crystal & space group & functional & bulk modulus B [GPa] \\
\hline
MgMo3Se4 & P-1 & r²SCAN & 59 \\
ZnBeS2 & Pmn21 & r²SCAN & 86 \\
Be5Sb2Te4 & I-4m2 & r²SCAN+rVV10 & 60 \\
Ti2MoN4 & Cmmm & r²SCAN & 229 \\
Hf3TiO2N4 & Ibca & r²SCAN & 228 \\
HgMnTe3O12 & R-3 & r²SCAN+U & 123 \\
Na8HfO6 & R-3 & r²SCAN & 77 \\
D019 YAl3 & P63/mmc & r²SCAN & 74 \\
Ti7V8SiO28 & P1 & r²SCAN+U & 133 \\
Ba3Cu2Ge2O3 & I4/mmm & r²SCAN+rVV10 & 84 \\
Ba2Pt2Al & Fdd2 & r²SCAN & 54 \\
W5Re24 & I-43m & r²SCAN & 372 \\